Q: What does mBEEF give for AuCuIn2Te4 (No. 121)?
A: The computed energy gap between occupied and unoccupied states is 0.000 eV.

Task: estimate the DFT (LDA) result for aluminum-site thallium (TlAl) in BaAl (No. 166) (1 out of 14).
Answer: computed energy gap between occupied and unoccupied states 0.000 eV

Q: What does revM06 give for a neutral mercury antisite on the barium site (HgBa) in RbBaHgBi (No. 216) (calculated in a cell of 32 atoms)?
A: The computed energy gap between occupied and unoccupied states is 1.710 eV.

Q: What does r2SCAN+rVV10 give for Mo2VSe2Te4 (P3m1)?
A: The computed energy gap between occupied and unoccupied states is 0.000 eV.